DFT results

formula & space group & system & method & remark & formation energy with Fermi level in mid gap [eV] \\
\hline
Zn3BeO4 & Pmn21 & interstitial Zn, in the growth that favours it most & r2SCAN with HSE06 band edges & further charges may be stable & 1.45 \\
CsNaTiO3 & Cmcm & Al on Ti's site, in the growth that favours it most & r2SCAN with HSE06 band edges & - & 0.98 \\
GeSi3O8 & P3221 & interstitial H, in the growth that favours it most & r2SCAN with HSE06 band edges & - & 1.21 \\
lithium hexafluoroantimonate (LiSbF6) & R-3, no. 148 & point defect Mo_Sb, growth conditions giving the lowest defect formation energy & r2SCAN with HSE06 band edges & - & -0.55 \\
scheelite-type BaMoO4 & I41/a & Pm on Ba's site, in the growth that favours it most & r2SCAN with HSE06 band edges & further charges may be stable & -0.89 \\
Ba2LaTaO6 & P21/c, no. 14 & point defect Ba_La, growth conditions giving the lowest defect formation energy & r2SCAN with HSE06 band edges & further charges may be stable & -0.26 \\
CaGeSiO5 & C2/c & Si on Ge's site, in the growth that favours it most & r2SCAN with HSE06 band edges & - & 0.59 \\
RbHfF5 & Cmce, no. 64 & point defect Al_Hf, growth conditions giving the lowest defect formation energy & r2SCAN with HSE06 band edges & - & 0.03 \\
Ba2SrWO6 & R-3 & La on Ba's site, in the growth that favours it most & r2SCAN with HSE06 band edges & further charges may be stable & -0.76 \\
B8 barium oxide & - & point defect K_Ba, growth conditions giving the lowest defect formation energy & r2SCAN with HSE06 band edges & - & -0.65 \\
Ba3Ti2O7 & Fmm2, no. 42 & point defect Nb_Ti, growth conditions giving the lowest defect formation energy & r2SCAN with HSE06 band edges & further charges may be stable & -1.34 \\
calcium magnesium metasilicate (CaMgSi2O6) & C2/c, no. 15 & point defect Ca_Mg, growth conditions giving the lowest defect formation energy & r2SCAN with HSE06 band edges & - & 0.03 \\
ordered Hf0.5Ti0.5O2 & I41/a, no. 88 & point defect Hf_Ti, growth conditions giving the lowest defect formation energy & r2SCAN with HSE06 band edges & - & 0.18 \\
ordered Ge0.5Si0.5O2 & P3121, no. 152 & vanadium replacing Ge, growth conditions giving the lowest defect formation energy & r2SCAN with HSE06 band edges & - & 0.42 \\
Ge8Te7Se & R3m & Se on Ge's site, site 3a at 0 0 0.5, in the growth that favours it most & r2SCAN+rVV10 with HSE06 band edges & - & 1.04 \\
barium metaniobate (BaNb2O6) & Pbam, no. 55 & point defect Mo_Nb, growth conditions giving the lowest defect formation energy & r2SCAN with HSE06 band edges & - & -0.34 \\
Ga4SiO8 & C2/m, no. 12 & point defect Ga_i, growth conditions giving the lowest defect formation energy & r2SCAN with HSE06 band edges & further charges may be stable & 0.54 \\
ordered Mg0.5Cd0.5O & Cm, no. 8 & point defect Cd_Mg, Wyck. 2a, frac. coords. 0.26 0 0.76, most defect-favoring growth limit & r2SCAN with HSE06 band edges & - & -0.02 \\
Y(SeO3)F & P21/m, no. 11 & point defect O_i, growth conditions giving the lowest defect formation energy & r2SCAN with HSE06 band edges & - & 1.15 \\
double perovskite barium indium niobate & - & point defect W_Nb, growth conditions giving the lowest defect formation energy & r2SCAN with HSE06 band edges & - & -0.84 \\
silver metagermanate (Ag2GeO3) & P212121, no. 19 & vanadium replacing Ge, atomic chemical potentials pinned by the products of host decomposition & r2SCAN with HSE06 band edges & - & 0.40 \\
yttrium indium oxide (YInO3) & P63cm, no. 185 & point defect Mn_In, growth conditions giving the lowest defect formation energy & r2SCAN with HSE06 band edges & further charges may be stable & 0.16 \\
Rh2O3(II)-type alumina & - & point defect Ti_Al, growth conditions giving the lowest defect formation energy & r2SCAN with HSE06 band edges & - & 0.67 \\
inverse spinel Mg2SnO4 & Imma & V on Sn's site, in the growth that favours it most & r2SCAN with HSE06 band edges & - & 0.24 \\